First-principles data

compound & symmetry & case & theory & remark & static permittivity \\
\hline
rhombohedral InAlO$_{3}$ & R3c & -1% biaxial strain in the (0001) plane & DFT (PBEsol) & - & 13.0 \\
hexagonal Mg$_{2}$Ga$_{2}$O$_{5}$ & P6$_{3}$/mmc & - & DFT (PBEsol) & - & 12.2 \\
SrAg2S2 & P-3m1 & - & DFT (PBEsol) & doubtful & 15.1 \\
trigonal Fr$_{3}$HBr$_{2}$ & P$\bar{3}$m1 & - & DFT (PBEsol) & - & 7.5 \\
monoclinic GeSiO$_{3}$ & P2/c & on the lattice of SnSiO3 & DFT (PBEsol) & - & 9.8 \\
rhombohedral Ca$_{2}$InSbO$_{6}$ & R3 & - & DFT (PBEsol) & - & 13.6 \\
monoclinic CsUO$_{3}$Br & P2$_{1}$/m & +1% uniaxial strain along [010] & r2SCAN meta-GGA & - & 9.8 \\
triclinic HfSnMo$_{2}$O$_{10}$ & P$\bar{1}$ & - & DFT (PBEsol) & - & 10.2 \\
NaInSe2 & R-3m & on the lattice of NaInS2 & DFT (PBEsol) & - & 13.4 \\
Ba2TiSnO6 & Fm-3m & -2.25% biaxial strain in the (001) plane & DFT (PBEsol) & - & 30.8 \\
cubic Li$_{9}$NTe$_{3}$ & Pm$\bar{3}$m & - & DFT (PBEsol) & - & 11.2 \\
KH2PO3S & Cm & +3% biaxial strain in the (001) plane & DFT (PBEsol) & - & 7.2 \\
orthorhombic AlGa$_{2}$N$_{3}$ & Cmc2$_{1}$ & - & DFT (PBEsol) & - & 9.7 \\
rhombohedral InAlZnO$_{4}$ & R3m & on the lattice of InGaZnO4 & DFT (PBEsol) & - & 10.9 \\
rhombohedral AuRhO$_{2}$ & R$\bar{3}$m & - & DFT (PBEsol) & doubtful & 17.0 \\
vacancy-ordered double perovskite Rb2PtCl6 & Fm-3m & +1% biaxial strain in the (001) plane & DFT (PBEsol) & - & 6.6 \\